Calculated properties

Ti2Mo2C3 (space group C2/m) was studied in r2SCAN, where its compression modulus equals 238 GPa.
Within r2SCAN, YIr2O6 (space group P-31m) is found to have a compression modulus of 165 GPa.
Within r2SCAN+U, Cu2Ni3O5 (space group C2/m) is found to have a compression modulus of 184 GPa.
Within r2SCAN+rVV10, LiHg2InS4 (space group I-42m) is found to have a compression modulus of 50 GPa.
Within r2SCAN, Nb4Fe4BeAl15 (space group P-4m2) is found to have a compression modulus of 136 GPa.
Mn2Au (space group I4/mmm) was studied in r2SCAN, where its compression modulus equals 112 GPa.
Within r2SCAN, Fe3SeS2 (space group P-62m) is found to have a compression modulus of 82 GPa.
Within r2SCAN, LiAl2O4 (space group Fd-3m) is found to have a compression modulus of 142 GPa.
Within r2SCAN, Ti4BN2 (space group Cmcm) is found to have a compression modulus of 232 GPa.
CoAl3O6 (space group R-3) was studied in r2SCAN, where its compression modulus equals 260 GPa.
Within r2SCAN+U, Cu9Mg8Fe3Sb4O27 (space group P1) is found to have a compression modulus of 137 GPa.
MgBeH4 (space group I41/a) was studied in r2SCAN, where its compression modulus equals 57 GPa.